Calculated properties

Formula & Symmetry & Functional & Width of the energy range where the principal components of Re ε differ in sign [eV] & Interband ε2 averaged over 800–2500 nm \\
\hline
Hf3ZrPd2 & P4mm & r2SCAN & 0.00 & 30 \\
Mg2Ni7Al12 & P-6 & r2SCAN & 0.00 & 47 \\
SrCaLa2Se4 & P2/m & r2SCAN+rVV10 & 0.00 & 3.1 \\
SrPd4Ga8 & I4/mmm & r2SCAN & 0.00 & 45 \\
LaMg4Cu & P-62m & r2SCAN & 0.00 & 43 \\
Y3Mg3PdCu2 & P-62m & r2SCAN & 0.00 & 37 \\
ScMgGa4 & Immm & r2SCAN & 0.00 & 44 \\
Zr4InSbN2 & P-6m2 & r2SCAN & 0.00 & 33 \\